DFT results

## orthorhombic HfPtSi2 (010) surface (Pmc21), d_slab = 6.8 Å
DFT (LDA) results
remark: doubtful: it includes the strain energy of another functional's geometry
E_surf: 2.7 J m-2